First-principles data

According to r2SCAN on r2SCAN+rVV10 geometries, the reaction Si-CH3 + CH3OH → Si-OCH3 + CH4 of one molecule with one Si-CH3 bond in organosilicate glass (SiCOH) with CH3/Si = 1 (Si22C22O33H66 model) (attack on Si bonded to 2 O and 2 C, cleaving one 1.85 Å bond to C that carries 3 H and 1 Si, at 111°, 111° and 112° to that bond, site chosen for low TS energy) (remark: barely checked against measurements; the glass is a bond-switching model; probably about 0.2 eV too low, to judge by coupled cluster on molecules) has an energy of the activated complex relative to the free gas and the bare glass of 1.77 eV and an activation energy Ea from the lowest-energy pre-reaction state at the bond of 1.82 eV.

According to PBE0-D3(BJ) on r2SCAN+rVV10 geometries, the reaction S-S + HCl → S-Cl + H-S of one molecule with one S-S bond in amorphous GeS2 (at one 2.06 Å bond picked for a low product, with the attacked S bonded to 1 S and 1 Ge, and the leaving S to 1 S and 1 Ge at an angle of 114° to the bond) (remark: the same calculation in r2SCAN+rVV10 missed its lab check on reaction energies; a learned potential made the glass) has a ΔE_rxn (vs. free molecule + empty glass, negative = favourable) of -0.34 eV.

According to GGA-PBEsol, the band of the antisymmetric C-H stretch of CH3 bonded to Si (4 modes per cell) at the reacting site after the step O-H* + SiMe3(NEt2) → O-SiMe2(NEt2)* + CH4 on α-cristobalite SiO2(101) surface with 4.9 single silanol groups per nm² (in-plane cell area of 1.6 nm²) (remark: not checked against measurements; the product may have lower forms) has an infrared band strength per cell for out-of-plane polarisation of 5.1 km/mol.

According to r2SCAN+rVV10, the etch step (*Si)2SnF2 → the surface without it + SnF2(g) (SnF2 leaving; once the site has reacted with 1 F2; Sn in place of the reacting Si atom) on Si(100)-(2×1), with one F on each dimer atom (1.18 nm² cell) (remark: this method missed its lab check on desorption) has a reaction energy to separated products of 2.16 eV.

According to r2SCAN with half a core hole, an O atom (neighbours Ga at 1.91 Å (which has 4 O), Zn at 1.96 Å (4 O), In at 2.24 Å (6 O), In at 2.33 Å (6 O); 2.3 Å from the defect) at an O vacancy (charge +2; the missing O was bonded to 1 In and 2 Ga; nearest metals In at 2.0 Å, Ga at 2.6 Å, Ga at 2.7 Å, Zn at 3.1 Å and Zn at 3.3 Å) in In-Ga-Zn oxide (amorphous, 2:1:1 metal atomic ratio) (remark: such values missed their lab check; a learned potential made the glass) has an O K-edge absorption onset shift relative to the same atom without the defect of -0.97 eV and an O K-edge NEXAFS centroid shift referenced to the same atom without the defect of -0.32 eV.

According to r2SCAN+rVV10, a top Hf atom (originally bonded to 6 F; already out on the surface, 6.3 Å from its lattice site) carrying 1 acac (the surface has 1 F fewer) on fluorinated m-HfO2(-111) with 18.3 F/nm² (with surface reconstruction, 1.31 nm² surface cell) (remark: the surface has many rebuilt forms, and lower ones may exist; the surface is metastable, as it has a lower form) has a Hf Bader charge of 2.83 e, a total Bader charge on the ligands of -0.50 e, an outward displacement of the Hf atom of -0.30 angstrom, a shortest Hf–surface bond length of 2.06 angstrom and a number of remaining Hf–surface bonds of 3.

According to r2SCAN+rVV10, the reaction Si-O + HF → Si-F + H-O of one molecule with one Si-O bond in Y2Si2O7 in non-crystalline form (at one typical 1.64 Å bond of the attacked SiO4 unit, leaving O shared by 2 Si with a bond angle of 134°, transition-state values) (remark: a learned potential made the glass; other bonds change too; leaves out any barrier to the bond's final parting) has a QTAIM charge of the attacked Si center of 3.19 e, a Bader charge q(O) of the leaving atom of -1.58 e, a Bader charge on the F atom of the molecule of -0.82 e and a net Bader charge on the transferring H of 0.71 e.

According to rev-vdW-DF2, gaseous Fe(C6H4NS)(C5H5) (from the crystal with space group Pnma, 4 formula units per primitive cell) has a permanent dipole moment of 4.29 D, a minimum harmonic wave number of 37 cm⁻¹ and an average Fe-C bond distance of 2.033 angstrom.

According to HSE06 ΔSCF on r2SCAN geometries, a Zn atom (with a share of the trapped electrons; neighbours O at 2.02, 2.06 and 2.09 Å; nearest metal Ga at 2.52 Å; 1.53 Å from the defect) at an O vacancy (charge 0; the missing O was bonded to 2 Ga and 1 Zn; nearest metals Zn at 1.5 Å, Ga at 1.6 Å, Ga at 2.5 Å, Zn at 3.0 Å and Ga at 3.3 Å) in amorphous ternary oxide containing gallium and zinc in a mole ratio of 1 to 1 (remark: not checked against measurements; a learned potential made the glass) has a ΔEB(Zn 2p) with respect to the pristine-film Zn average of 0.24 eV.

According to r²SCAN, Si on Zr's site next to Si on Zr's site in monoclinic ZrO2 [P21/c] (charge 0, C1 symmetry, atom: the defect's Si with the shorter distance to its nearest O, with 4 O as neighbours) has a highest single-atom vibrational wavenumber with all other atoms frozen of 687 cm⁻¹, a single-atom vibrational frequency along the axis of intermediate stiffness with all other atoms frozen of 628 cm⁻¹ and an Einstein wavenumber along the softest principal axis (all other atoms fixed) of 535 cm⁻¹.

At the r2SCAN ΔSCF on r2SCAN+rVV10 geometries level, a Cl atom (in Cl3Si; bonded to Si; one of 3 alike) of the adsorbed product of the step O-H* + SiCl4 → O-SiCl3* + HCl on hydroxylated wurtzite-phase ZnO(10-10) carrying 3.0 terminal and 3.0 bridging OH with 3.0 co-adsorbed H2O per nm² (θ = 0.75 nm⁻²) (remark: its lab check passed, but had no case like this; the product may have lower forms) shows a BE(Cl 2p3/2) relative to E_vac of the surface prior to adsorption (single-line experimental calibration) of 204.82 eV.

According to rev-vdW-DF2, an ordered monolayer of the carboxylic acid C13H23F3O2 (R-COOH → RCOO* + H*, R = 12,12,12-trifluorododecyl, H* on a surface anion) on clean monoclinic HfO2(001) (molecules packed at 2.53 per nm², 2 to a cell) (remark: this kind of calculation missed its lab check; such changes were mostly too negative; the surface may rebuild to a lower form; includes a rearrangement of the surface) has a Φ_coated − Φ_uncoated (step in E_vac at zero band bending) of -0.64 eV.

According to r2SCAN+rVV10, the etch step Cl2(g) → 2 Cl (each on 1 Ge) (Cl2 breaking its Cl-Cl bond) on bare Ge(111), with adatoms and rest atoms (2×2) (simulation cell of 1.66 nm²) (remark: not checked against measurements) has an energy of the product state with respect to the non-interacting reactants of -4.12 eV.

According to r2SCAN+rVV10, Zr(NEtMe)4 adsorbed on bare Al(111) (coverage 0.69 per nm², intact) has a min. d(Zr–Al), adsorbate Zr to surface Al of 3.19 angstrom, a min. d(N–Al), adsorbate N to surface Al of 1.99 angstrom, a largest change in Zr–N bond distance upon adsorption of 0.337 angstrom, a largest change in C–N bond distance upon adsorption of 0.040 angstrom and a largest change in C–H bond distance upon adsorption of -0.012 angstrom.

According to DD-RSH-CAM, a substitutional Bi impurity at the Ge site (Bi_Ge) in α-GeSe [Pnma, #62] (remark: a further charge may be stable; this method missed its lab check) has a most positive stable charge of 1 e and a q_min (lowest stable charge state) of -1 e.

According to rev-vdW-DF2 with HSE06 band edges, the Pd interstitial (Pd_i) in ordered AlSb0.5As0.5 [P-4m2, #115] (ordered compound, μi set to the pure elements) (remark: a lower state may be missing; not checked against measurements) has a defect formation enthalpy with the Fermi energy at midgap of 0.53 eV and a stable charge state q at midgap EF of 0.00 e.

At the optB88-vdW//rev-vdW-DF2 level, the elementary step Al(C2H5)Cl* → Al(C2H5)* + Cl* on the Al/Cu-terminated θ-CuAl2(101) surface (remark: the same calculation in rev-vdW-DF2 missed its lab check; the surface itself rearranges) shows a forward activation barrier from the adsorbed reactant of 0.32 eV.

According to optB88-vdW//rev-vdW-DF2, the fragmentation of surface-bound RhCl(CO) into surface-bound RhCl and CO on the (211) face of rhodium initially covered by 5.6 CO/nm² (in-plane cell area 1.07 nm²) (remark: the same calculation in rev-vdW-DF2 missed its lab check on clean surfaces' barriers; the saddle has no imaginary mode on a rigid slab; the saddle is mainly another motion than the bond's breaking) has a reverse reaction barrier with respect to separately adsorbed products of 0.13 eV and a change in transition-state energy from the clean surface, with both energies relative to the gas of 0.45 eV.

According to r2SCAN+rVV10, a shorted capacitor of tetragonal (P4mm) BaTiO3 (001) on SrO-ended SrRuO3(001) and under Ir(001) (slab of 17 cation planes, TiO2-terminated, cubic perovskite SrRuO3 and fcc Ir strained to fit the film, sharp single-domain model, P directed toward the bottom interface, planes indexed from the top) (remark: not checked against measurements) has a DOS(EF) of cation plane 13 of 0.00024 per eV per cation, a DOS(EF) of cation plane 14 of 2.2e-05 per eV per cation, a DOS(EF) of cation plane 15 of 0.0032 per eV per cation, a DOS(EF) of cation plane 16 of 0.0012 per eV per cation and a DOS(EF) of cation plane 17 of 0.059 per eV per cation.

According to r2SCAN on HSE06 geometries, a substitutional S impurity at the O site (S_O) in alpha-Al2O3 (charge +1, spin 1/2, about C2 symmetry, nucleus: O with 4 Al at 1.87 to 2.07 Å, 2.69 Å from the atom with the most spin, mean of 2 alike) (remark: this charge is never the stable one) has a ¹⁷O nuclear quadrupole coupling e²Qq/h of 2.05 MHz and a Voronoi atomic spin population ρ of 0.088 electrons.

At the r2SCAN+rVV10 level, magnesium and hafnium co-doped AlN, hexagonal BN-like polymorph with planarity enforced, 8.33% and 8.33% of cation sites respectively (epitaxially strained to the (0001) plane of the wurtzite phase at +3% biaxial strain, single Al40Mg4Hf4N48 SQS) shows a N effective coordination number of 4.1 and an average bond length of N of 1.926 angstrom.

At the transition-state theory on rev-vdW-DF2 with r2SCAN+rVV10's prefactor level, a V monomer on bare GaN(10-10) (remark: the same calculation in r2SCAN+rVV10 missed its lab check on barriers; the adatom is metastable, as it's lower once it enters or rearranges the surface; assumes that the spin changes freely along the path; functionals disagree on its spin) shows a hopping rate per path in the easiest direction at 25 °C of 0.20 s⁻¹, a hopping rate per path in the easiest direction at 100 °C of 110 s⁻¹, a hopping rate per path in the easiest direction at 250 °C of 150000 s⁻¹ and a hopping rate per path in the easiest direction at 400 °C of 7.9e+06 s⁻¹.

At the GGA-PBEsol level, CSi [P6_3mc, #186] (6H polytype, pure shear stress on the (0001) plane in the [2-1-10] direction) shows a Cauchy shear stress τ under 1.4% shear deformation of 2.23 GPa, a Cauchy shear stress τ under 3.5% shear deformation of 5.55 GPa, a Cauchy shear stress τ under 7% shear deformation of 10.9 GPa, a Cauchy shear stress τ under 10.5% shear deformation of 15.8 GPa, a Cauchy shear stress τ under 14% shear deformation of 20.2 GPa and a Cauchy shear stress τ under 17.5% shear deformation of 23.8 GPa.

According to a collision-limit estimate on CCSD(T)//PBE0-D3(BJ), the gas-phase reaction SiF3(O2CH) → SiF3 + O2CH (remark: not checked against measurements; a large T1 diagnostic; the program warned about an electronic state) has a log₁₀ of the upper-bound high-pressure-limit rate coefficient in s⁻¹ at 200 °C of -40.0, a log₁₀ of the upper-bound high-pressure-limit rate coefficient in s⁻¹ at 300 °C of -29.7 and a log₁₀ of the upper-bound high-pressure-limit rate coefficient in s⁻¹ at 400 °C of -22.5.

According to ωB97M-V/SMD//B3LYP-D4, the attack of HF on SiF3-OTi(OH)3 (a cluster representing titanium silicate) that breaks the Si–O bond in water (3 additional explicit water molecules, 1 M etchant, associative mechanism) (remark: this method missed its lab check; the metal has fewer neighbors than in many solids, so may react far more easily than its film; the metal may hold too few waters; forms with a further bridge, which can be much lower, were left out) has an electronic part (gas phase) of the Gibbs activation barrier at 25 °C of 30.4 kJ/mol, a continuum solvation term of the activation Gibbs energy ΔG‡ at 25 °C of 17.4 kJ/mol, a vibrational zero-point term in the activation Gibbs energy at T = 25 °C of -3.5 kJ/mol, a thermal enthalpy term in the activation free energy at 25 °C of -3.6 kJ/mol and a ΔG‡ − ΔH‡ at 25 °C (entropic term, −TΔS‡) of 5.8 kJ/mol.

At the LAK on r2SCAN geometries level, an O atom (bonded to 3 In and 1 Ga; 3.71 Å from the defect) at an O vacancy holding one H (charge +1; as H on metal; the missing O was bonded to 1 In, 2 Ga and 1 Zn; nearest metals Ga at 1.8 Å, In at 2.3 Å, Ga at 2.8 Å, Zn at 2.9 Å and Zn at 3.2 Å) in In-Ga-Zn oxide (amorphous, 1:4:1 metal atomic ratio) (remark: such values missed their lab check; a learned potential made the glass) shows a C_Q(¹⁷O) of 2.92 MHz.

At the PBEsol on HSE06 geometries level, a substitutional Fe impurity at the Hf site (Fe_Hf) in hafnon (HfO4Si) (charge 0, spin 3, about C1 symmetry, nucleus: Hf with 8 O at 2.07 to 2.29 Å, 3.83 Å from the atom with the most spin) (remark: the ground state is unsure; not a gapped ground state in this method) shows a Voronoi atomic spin population ρ of -0.006 electrons.

At the r2SCAN-D4/SMD//B3LYP-D4 level, the reaction HCl + Ge(OH)(OGeOH) → GeCl(OH) + Ge(OH)2 in aqueous solution (1 mol dm⁻³ in pure water, undissociated forms, no explicit solvent) (remark: checked against only a few measurements) shows a reaction free energy at 25 °C of -45.7 kJ/mol.

According to LC-ωPBE-D3(BJ)/SMD//B3LYP-D4 with no outer waters, the aqueous conversion of [Bi(C5H7O2)(OH)(H2O)2]⁺ (roughly square pyramidal, singlet, ligand bound by 2 carbonyl O) to [Bi(C5H7O2)(OH)(H2O)]⁺ (seesaw, singlet, ligand bound by 2 carbonyl O) (balanced by liquid water; ligand, in any protonation state: acetylacetonate) (remark: not checked against measurements) has a standard Gibbs energy change (ΔG°, 25 °C) of -3.8 kJ/mol.

At the RPBE on rescaled r2SCAN geometries level, a suspended (0001)-oriented film, 1.3 nm in thickness, of NTa [P-6m2, #187] (9 atomic planes, Ta termination on each side, ordered O adsorption on the top surface at 6.7 atoms nm⁻²) (remark: a slightly lower magnetic state may exist) shows a density of states at the Fermi energy per conductor atom of 0.338 states/(eV atom).

According to r2SCAN on HSE06 geometries, a vacancy–C defect pair (V_B–C_N) in hexagonal BN (at the measured lattice, charge -1, spin 1/2, about C1 symmetry, nucleus: B with 3 N at 1.46 to 1.59 Å, 3.06 Å from the atom with the most spin) (remark: a lower, rearranged state exists; in a test radical the isotropic part was over 25% off the all-electron value) has an isotropic ¹¹B hyperfine coupling constant of -0.35 MHz and a dipolar hyperfine coupling T of ¹¹B (A∥ = a_iso + 2T) of -0.89 MHz.

At the r²SCAN level, a hydroxyl's H at interstitial H (charge -1; with two electrons trapped on metals) in In-Ga-Zn oxide (amorphous, 10:1:1 metal atomic ratio) (remark: such values missed their lab check, which had only other elements; a learned potential made the glass; most sites may ionize in a larger cell; some sites aren't minima in HSE06; most sites include a lasting rearrangement of the glass; most sites are probably less stable than at charge +1) shows a ²H C_Q magnitude (mean of 30 sites) of 0.244 MHz, a ²H quadrupole coupling e²qQ/h (C_Q), smallest magnitude among 30 sites of 0.155 MHz, a max abs(C_Q) for ²H over 30 sites of 0.291 MHz, a site-to-site variation in the absolute ²H quadrupole coupling constant C_Q (1σ, 30 sites) of 0.035 MHz, an average of abs(C_Q) for hydrogen-2 over the 7 sites where the O it is bound to is bonded to 2 In of 0.226 MHz and a mean abs(C_Q) for ²H over the 3 sites whose O is coordinated to 2 In + 1 Ga of 0.231 MHz.